Simulation summary

r²SCAN gives an O atom (bonded to 1 In, 1 Ga and 2 Zn; to 1 In, 1 Ga and 1 Zn without the defect; 3.35 Å from the defect) at interstitial H (charge -1; as a hydroxyl; nearest metals Zn at 2.4 Å, In at 2.6 Å, In at 2.6 Å, Zn at 2.8 Å and In at 3.2 Å) in InGaZnO4 in the amorphous state (remark: such values missed their lab check; a learned potential made the glass; it may ionize in a larger cell; metals trap two of the electrons, and in HSE06 such forms are almost never as stable as charge +1; includes a lasting rearrangement of the glass) a quadrupole coupling C_Q of ¹⁷O of 2.05 MHz and a field-gradient asymmetry η of 0.89.